Fe (Im-3m), pure shear stress on the (112) plane in the [11-1] direction by DFT-PBEsol (remark: this method missed its lab check; functionals differ widely for this metal; in PBEsol an instability sets in before the peak) -> ideal shear strength (first peak of the true stress) 17.3 GPa, ratio of the ideal strength to the shear modulus 0.193
BeO (P6_3mc), wurtzite phase, under pure shear stress on the (0001) plane in the [2-1-10] direction by HSE06 on r2SCAN geometries (remark: the same calculation in r2SCAN missed its lab check) -> ideal shear strength (estimated at r2SCAN's peak strain) 28.1 GPa
Si (P6_3/mmc), hexagonal-diamond structure, in shear on (0001) along [1-100], other stresses relaxed by DFT-r2SCAN (remark: this method missed its lab check) -> ideal shear strength (first peak of the true stress) 10.3 GPa, ratio of the ideal strength to the shear modulus 0.190
AlN (P6_3mc), ordered alloy with B on 1 of 2 Al sites, wurtzite-derived AlBN2 supercell, neutral, Cm, B in whole (0001) planes, under (10-10)[-12-10] shear, other stress components fully relaxed by DFT-r2SCAN (remark: not checked against measurements; the cell distorts with no load, and only one orientation of that was followed; B has broken a bond, so the cell is no longer wurtzite; earlier instabilities weren't tested) -> ideal shear strength (first peak of the true stress) 7.61 GPa, engineering shear strain at the peak stress 14 %, change in the ideal shear strength from the pure host's -61.8 %
InP (F-43m), ordered alloy with Al on 1 of 8 In sites, neutral In7AlP8 cell of symmetry F-43m, in shear on (111) along [11-2], other stresses relaxed by HSE06 on r2SCAN geometries (remark: not checked against measurements; earlier instabilities weren't tested) -> ideal shear strength (estimated at r2SCAN's peak strain) 5.62 GPa